## sinoite (disilicon dinitride oxide), fluorine substitutional on oxygen neighboring a vacancy on the nitrogen sublattice, charge -1, spin 1/2, about C1 symmetry, nucleus: F with 1 Si at 1.68 Å, part of the defect, 1.68 Å from the atom with the most spin
PBEsol on HSE06 geometries results
spin density integrated over the atom's Voronoi cell: 0.019 electrons

## Bi solute atom in the Σ9 (221)/[1-10] symmetric tilt GB of face-centred cubic Al, replacing the least crowded aluminum atom, one solute atom for every 0.96 nm²
r2SCAN results
remark: this method missed its lab check
impurity segregation energy with respect to the substitutional position in bulk Al (negative = attractive): -0.85 eV

## bare W(110), reaction Mo(CO)6 → Mo(CO)5* + CO* at a full inhibitor layer of hexanethiol (bound by HexSH → C6H13S* + ½ H2; 6.1 per nm²), less one molecule per cell,, 1.48 nm² cell, gas at 10 Pa
transition-state theory on r2SCAN+rVV10 results
remark: not checked against measurements; a lower path may exist; from a constrained structure, not a true saddle; the reference layer relaxed to a lower form; the top may be a constrained point on the way into the layer; with estimated vibrations
log10 of the net rate per site in s⁻¹ at 150 °C, for this reaction in the absence of competing ones: -31.7
log10 of the net rate per site in s⁻¹ at 250 °C, for this reaction in the absence of competing ones: -26.1
log10 of the net rate per site in s⁻¹ at 350 °C, for this reaction in the absence of competing ones: -22.2

## ScCl adsorbed on the ScSi (010) face terminated by scandium and silicon (c axis shortest, b axis longest)
rev-vdW-DF2 results
remark: the program warned about an electronic state
nearest-neighbour Sc_ads–Si_surf distance: 2.58 Å
minimum Sc(ads)-Sc(surf) bond distance: 3.30 Å
nearest-neighbour Cl_ads–Sc_surf distance: 2.57 Å
scandium–chlorine bond length in the adsorbate: 2.45 Å